Computed values

Calculations on MgTl2SiTe4 in I-42m with TM yield a computed band gap E_g of 0.81 eV.
Calculations on a (010) slab of Na2Li2NpO5 in Cm (film thickness 6.7 Å) with HSE12s yield a computed band gap E_g of 3.88 eV.
Calculations on a nanosheet of Bi2S2Te in R-3m (1 monolayer) with HISS+SOC yield a computed band gap E_g of 0.69 eV.
Calculations on a (10-10) slab of Y6GaAs2 in P-62m (film thickness 6.8 Å) with DFT (r2SCAN) yield a computed band gap E_g of 0.00 eV.
With hybrid DFT (HSE06), we obtain for Cs2Rb2Na4Se3S in I4mm a computed band gap E_g of 2.97 eV.
Calculations on the (010) surface of MgHgSe2 in Cm (6.4 Å film) with HSE03 yield a computed band gap E_g of 2.20 eV.
Calculations on the (11-20) surface of ZrTiNb2N4 in P3m1 (4.5 Å film) with MS-B86bl yield a computed band gap E_g of 0.00 eV.
With hybrid DFT (HSE06), we obtain for Cs2InBr5 in I4mm a computed band gap E_g of 3.87 eV.
Calculations on a (11-20) slab of ordered YTe0.5S0.5 in R3m (film thickness 7.9 Å) with hybrid DFT (HSE06) yield a computed band gap E_g of 0.00 eV.
With HISS, we obtain for a (11-20) slab of LaCo2 in P6/mmm (film thickness 7.8 Å) a computed band gap E_g of 0.00 eV.
Calculations on Sn2PtSe6 in R-3 with GLLB-SC yield a computed band gap E_g of 1.28 eV.
With hybrid DFT (HSE06), we obtain for a (110) slab of Ni3ZnAl2 in P4/mmm (film thickness 6.1 Å) a computed band gap E_g of 0.00 eV.
With hybrid DFT (HSE06), we obtain for a (100) slab of LaTiAlGe2 in I-4m2 (film thickness 4.1 Å) a computed band gap E_g of 0.38 eV.
With hybrid DFT (HSE06), we obtain for NiAu8 in I4/mmm a computed band gap E_g of 0.00 eV.
With AM05, we obtain for Zr4CuGa in I422 a computed band gap E_g of 0.00 eV.
With PBEsol+DMFT, we obtain for ScNi5 in Cmmm a computed band gap E_g of 0.00 eV.